Simulation summary

At the GGA-PBEsol level, rhombohedral CuAlTi2O6 in R3, #146 (-1.5% equibiaxial strain in (0001)) (remark: doubtful) shows a static dielectric constant κ of 27.
According to WC, tetragonal PbCdTe2 in P4/mmm, #123 has a Fermi-surface average of v_F of 5.342 10⁵ m/s.
At the LDA level, rhombohedral Sc2InAlO6 in R3, #146 shows a lattice constant a of 5.174 Å, a unit-cell edge length c of 13.87 Å, a ρ_calc of 5.079 g/cm^3 and an average distance from each atom to its closest neighbor of 1.960 Å.
According to PET-MAD-S 1.6 (machine-learned potential), AlBN2 in P3m1 (+1.5% biaxial strain in the (0001) plane) has a ΔE vs. the undeformed cell of 6.745 meV/atom and a half-trace of the in-plane stress tensor (compression negative) of 8.315 GPa.
At the GGA-PBE level, TiNbCu2 in Pmm2 (at 4 GPa) shows an average DOS within approximately ±0.2 eV of the Fermi level of 0.715 states/eV per atom and a Fermi-surface average of v_F of 3.856 10⁵ m/s.
According to MACE-MPA-0 (machine-learned potential), BAlPSb in P3m1 has a single-crystal elastic constant C44 of 30.72 GPa, a VRH Poisson's ratio of 0.295, an empirically estimated Vickers hardness of 6.197 GPa, a polycrystalline P-wave velocity of 6.002 km/s, a polycrystalline transverse sound velocity of 3.237 km/s and an elastic Debye temperature θ_D of 395.0 K.
At the r²SCAN level, VPt3Te8 in P2/m shows a net magnetic moment μ of 0.2 μB per atom.
At the r²SCAN level, Ba4SrCr5O14 in P-3m1 shows a max. atomic spin moment m_s of 2.750 μB.
At the AM05 level, tetragonal Ti4Ni3P8 in P-4m2, #115 (-2.4% equibiaxial strain in (001)) shows an average DOS within approximately ±0.4 eV of the Fermi level of 0.455 states/eV per atom.
At the PBEsol+D3 level, trigonal Zn2SSe in P3m1, #156 (+1.5% equibiaxial strain in (0001)) shows a hole effective mass (harmonic mean over directions) of 0.336 m_e.
According to HSE06@PBE, Mg3Hg3Se5S in Cm (+0.5% biaxial strain in the (001) plane) has a computed lowest direct band-gap energy E_dir of 1.102 eV.
According to MACE-MPA-0 (machine-learned potential), hexagonal NbReS4 in P-6m2, #187 (remark: doubtful: it includes the strain energy of another functional's geometry) has an E_f of -0.7 eV/atom.
At the LDA level, an isolated sheet of CdCl2 shows an electron affinity of 4.3 eV.
According to GGA-PBEsol, rhombohedral PbPtF6 in R-3m, #166 has a lattice constant a of 7.288 Å, a unit-cell edge length c of 7.058 Å, a ρ_calc of 7.922 g/cm^3 and an average distance from each atom to its closest neighbor of 2.042 Å. When it is measured, a = 7.23, c = 7.07 Å (BaGeF6 type, powder) and the density is 7.98 g/cm³ (BaGeF6 type, powder).
At the GGA-PBE level, rhombohedral TiW in R-3m, #166 shows an average DOS within approximately ±0.2 eV of the Fermi level of 1.509 states/eV per atom, a Fermi-surface average of v_F of 3.718 10⁵ m/s and a ΔE (vs. P4/mmm phase) of 108.8 meV/atom.
At the SevenNet-l3i5 (machine-learned potential) level, rhombohedral Hg2Zn5S6Se in R3m, #160 shows a Voigt–Reuss–Hill shear modulus of 20.61 GPa, a Young's modulus E in the Hill approximation of 55.49 GPa, a single-crystal elastic constant C11 of 89.95 GPa, a single-crystal elastic constant C12 of 44.13 GPa, a single-crystal elastic constant C13 of 40.62 GPa and a single-crystal elastic constant C33 of 113.6 GPa.